(110)-oriented TaVRu₂ surface (P4/mmm), film 8.3 angstroms in thickness | DFT-PBE | vacuum work function: 4.70 eV
strontium subnitride (Sr₂N) (R-3m), (11-20) slab, film 9.6 angstroms in thickness | DFT-PBE | vacuum work function: 2.26 eV
(100)-oriented PdPtSi₂ surface (Pmn2₁), film 7.2 angstroms in thickness | DFT-PBE | vacuum work function: 4.78 eV
BaCoMnGe2 (Fdd2), (010) surface, 10.6 Å film | DFT-PBE (remark: doubtful) | vacuum work function: 3.53 eV
LaB6 (Pm-3m), (111) surface, 9.5 Å film | RPBE+D3 | vacuum work function: 3.94 eV; vs expt.: work function = 2.9 eV (single crystal, (111) face, thermionic and retarding methods)
(11-20)-oriented ordered Ge₀.₅Si₀.₅C surface (R3m), film 9.5 angstroms in thickness | DFT-PBE | vacuum work function: 4.64 eV
C54 TiGe2 (Fddd), (010) surface, 8.5 Å film | DFT-PBEsol | vacuum work function: 4.48 eV
(001)-oriented LiAg surface (I4₁/amd), film 4.5 angstroms in thickness | DFT-PBE | vacuum work function: 3.32 eV
HfSSe, neutral Se vacancy in a sheet, 36-atom cell | DFT-PBEsol | vacuum work function: 4.88 eV
Ge₂P₂Te (P-3m1), nanosheet, 2-layer-thick film | DFT-PBEsol | vacuum work function: 5.19 eV
(001)-oriented fcc ruthenium surface, film 9.4 angstroms in thickness | DFT (LDA) | vacuum work function: 5.21 eV; vs expt.: Ru (P63/mmc): work function = 5.52 eV ((001) face, macroscopic work function)
(110)-oriented NiMg surface (Pm-3m), film 6.4 angstroms in thickness | DFT (LDA) | vacuum work function: 4.17 eV
zirconium cobalt hydride (ZrCoH₃) (Cmcm), (100) slab, film 5.3 angstroms in thickness | DFT-PBE | vacuum work function: 3.60 eV
(001)-oriented rock-salt titanium nitride surface, film 18.9 angstroms in thickness | vdW-DF-C09 | vacuum work function: 2.94 eV; vs expt.: TiN (Fm-3m): work function = 4.5 eV
Ta3Nb2 (C2/m), (001) surface, 5.1 Å film | DFT-PBEsol | vacuum work function: 3.47 eV
(001)-oriented α-molybdenum disilicide surface (I4/mmm), film 3.9 angstroms in thickness | DFT-PBE | vacuum work function: 4.42 eV; vs expt.: MoSi2 (I4/mmm): work function = 4.5 eV
CoNiSi4 (P4/mmm), (101) surface, 12.3 Å film | DFT-PBEsol | vacuum work function: 4.93 eV
ScSbSTe₂, Ge replacing Sb in a sheet, doped with 25% germanium | DFT-PBEsol (remark: doubtful) | vacuum work function: 4.59 eV
(010)-oriented ordered NbAs₁.₅P₀.₅ surface (Cm), film 10.0 angstroms in thickness | optB86b-vdW | vacuum work function: 4.62 eV
Mg₂PtSi, (10-10)-oriented slab, ~7 Å thick, indexed on the ordered crystal's axes | DFT (LDA) | vacuum work function: 3.90 eV
(010)-oriented MoFe surface (Cmme), film 6.3 angstroms in thickness | DFT-PBEsol | vacuum work function: 4.73 eV
(110)-oriented MgEu surface (Pm-3m), film 11.3 angstroms in thickness | DFT-PBE | vacuum work function: 2.94 eV
(010)-oriented ordered NiGe₀.₅Si₀.₅ surface (P2₁/m), film 6.8 angstroms in thickness | optB86b-vdW | vacuum work function: 4.78 eV
TiSnSe₄ (Pmn2₁), nanosheet, 4-layer-thick film | rVV10 | vacuum work function: 5.85 eV
CaMnSi (P4/nmm), (100) surface, 3.9 Å film | RPBE | vacuum work function: 1.69 eV
(111)-oriented L12 AuAg₃ surface (Pm-3m), film 4.8 angstroms in thickness | WC | vacuum work function: 4.94 eV
(100)-oriented CaPd₂P₂ surface (I4/mmm), film 8.2 angstroms in thickness | DFT-PBEsol | vacuum work function: 4.13 eV
(0001)-oriented hexagonal Ni₃Sn surface, film 6.3 angstroms in thickness | DFT (LDA) | vacuum work function: 5.02 eV
(10-10)-oriented Fe2P-type Pt₂Ge surface, film 11.7 angstroms in thickness | SCAN | vacuum work function: 5.21 eV
Ti4Al2CN (P-3m1), (10-10) surface, 13.0 Å film | DFT (LDA) | vacuum work function: 3.69 eV
(11-20)-oriented VCrMo₂N₄ surface (P-3m1), film 7.0 angstroms in thickness | DFT-PBE (remark: doubtful) | vacuum work function: 3.98 eV
(11-20)-oriented O3-sodium cobalt oxide surface, film 5.9 angstroms in thickness | DFT-PBE | vacuum work function: 3.39 eV